With r2SCAN, we obtain for H at an interstitial site in amorphous In-Sb oxide (In:Sb = 5:1 at. ratio) (charge +1, as a hydroxyl whose O is bonded to In at 2.09 Å, In at 2.24 Å, with the next O 1.62 Å from H) (remark: a learned potential made the glass; this method's wavenumbers just missed their lab check) a harmonic O-H stretching frequency of 2916 cm^-1, a length of the O–H bond of 1.005 angstrom and a Bader charge of the hydrogen atom of 0.61 e.
With r2SCAN, we obtain for interstitial H in amorphous In-Sn oxide (In:Sn = 5:1) (charge -1, as a hydroxyl whose O is bonded to In at 2.06 Å, In at 2.14 Å, In at 2.16 Å, with the next O 1.31 Å from H) (remark: a learned potential made the glass; this method's wavenumbers just missed their lab check) a harmonic O-H stretching frequency of 1741 cm^-1, a length of the O–H bond of 1.084 angstrom and a Bader charge of the hydrogen atom of 0.64 e.
Calculations on H_i defect in amorphous In-Sn-Zn oxide, cation ratio In:Sn:Zn = 1:1:1 (charge -1, as a hydroxyl whose O is bonded to Zn at 1.92 Å, Zn at 2.10 Å, Zn at 2.13 Å, with the next O 1.95 Å from H) with r2SCAN (remark: a learned potential made the glass; this method's wavenumbers just missed their lab check) yield a harmonic O-H stretching frequency of 3397 cm^-1, a length of the O–H bond of 0.984 angstrom and a Bader charge of the hydrogen atom of 0.60 e.
Calculations on interstitial H in amorphous In-Sn oxide (In:Sn = 1:1) (charge +1, as a hydroxyl whose O is bonded to Sn at 2.16 Å, In at 2.24 Å, In at 2.39 Å, with the next O 1.74 Å from H) with r2SCAN (remark: a learned potential made the glass; this method's wavenumbers just missed their lab check) yield a harmonic O-H stretching frequency of 3187 cm^-1, a length of the O–H bond of 0.993 angstrom and a Bader charge of the hydrogen atom of 0.62 e.
Calculations on interstitial H in amorphous In-Ga-Zn oxide (In:Ga:Zn = 1:1:4) (charge +1, as a hydroxyl whose O is bonded to Zn at 2.03 Å, Zn at 2.12 Å, In at 2.14 Å, with the next O 1.67 Å from H) with r2SCAN (remark: a learned potential made the glass; this method's wavenumbers just missed their lab check) yield a harmonic O-H stretching frequency of 3083 cm^-1, a length of the O–H bond of 0.995 angstrom and a Bader charge of the hydrogen atom of 0.61 e.
Calculations on H_i defect in amorphous In-Ga-Sn oxide, cation ratio In:Ga:Sn = 1:1:1 (charge +1, as a hydroxyl whose O is bonded to Sn at 2.03 Å, Sn at 2.17 Å, with the next O 1.97 Å from H) with r2SCAN (remark: a learned potential made the glass; this method's wavenumbers just missed their lab check) yield a harmonic O-H stretching frequency of 3374 cm^-1, a length of the O–H bond of 0.985 angstrom and a Bader charge of the hydrogen atom of 0.63 e.
Calculations on H at an interstitial site in amorphous In-Ti oxide (In:Ti = 5:1 at. ratio) (charge +1, as a hydroxyl whose O is bonded to In at 2.10 Å, In at 2.22 Å, In at 2.65 Å, with the next O 1.47 Å from H) with r2SCAN (remark: a learned potential made the glass; this method's wavenumbers just missed their lab check) yield a harmonic O-H stretching frequency of 2457 cm^-1, a length of the O–H bond of 1.030 angstrom and a Bader charge of the hydrogen atom of 0.62 e.
With r2SCAN, we obtain for interstitial H in amorphous In-Zn oxide (In:Zn = 1:3) (charge +1, as a hydroxyl whose O is bonded to Zn at 2.01 Å, In at 2.10 Å, In at 2.54 Å, with the next O 1.66 Å from H) (remark: a learned potential made the glass; this method's wavenumbers just missed their lab check) a harmonic O-H stretching frequency of 3098 cm^-1, a length of the O–H bond of 0.997 angstrom and a Bader charge of the hydrogen atom of 0.62 e.
With r2SCAN, we obtain for H_i defect in amorphous In-Al-Zn oxide, cation ratio In:Al:Zn = 3:1:2 (charge +1, as a hydroxyl whose O is bonded to In at 2.22 Å, In at 2.23 Å, In at 2.59 Å, with the next O 2.19 Å from H) (remark: a learned potential made the glass; this method's wavenumbers just missed their lab check) a harmonic O-H stretching frequency of 3692 cm^-1, a length of the O–H bond of 0.969 angstrom and a Bader charge of the hydrogen atom of 0.57 e.
Calculations on H_i defect in amorphous In-Ga-Sn oxide, cation ratio In:Ga:Sn = 4:1:1 (charge +1, as a hydroxyl whose O is bonded to Ga at 1.92 Å, Sn at 2.37 Å, In at 2.43 Å, with the next O 1.53 Å from H) with r2SCAN (remark: a learned potential made the glass; this method's wavenumbers just missed their lab check) yield a harmonic O-H stretching frequency of 2651 cm^-1, a length of the O–H bond of 1.020 angstrom and a Bader charge of the hydrogen atom of 0.64 e.
With r2SCAN, we obtain for H_i defect in amorphous In-Hf-Zn oxide, cation ratio In:Hf:Zn = 3:1:2 (charge -1, as a hydroxyl whose O is bonded to Zn at 2.08 Å, In at 2.25 Å, In at 2.34 Å, with the next O 1.77 Å from H) (remark: a learned potential made the glass; this method's wavenumbers just missed their lab check) a harmonic O-H stretching frequency of 3291 cm^-1, a length of the O–H bond of 0.984 angstrom and a Bader charge of the hydrogen atom of 0.59 e.
Calculations on H at an interstitial site in amorphous In-Ge oxide (In:Ge = 5:1 at. ratio) (charge +1, as a hydroxyl whose O is bonded to In at 2.21 Å, In at 2.24 Å, In at 2.25 Å, with the next O 2.09 Å from H) with r2SCAN (remark: a learned potential made the glass; this method's wavenumbers just missed their lab check) yield a harmonic O-H stretching frequency of 3568 cm^-1, a length of the O–H bond of 0.977 angstrom and a Bader charge of the hydrogen atom of 0.61 e.